{"compound": "gas-phase reaction of WCl6 with CH3C(O)OH to form W(CH3C(O)O)Cl5 by proton transfer and HCl elimination", "method": "ωB97X-D3(BJ)", "entropy of reaction at 298 K and 1 bar [J/(mol K)]": 0.3, "zero-point energy correction to the reaction enthalpy [kJ mol⁻¹]": -13.2}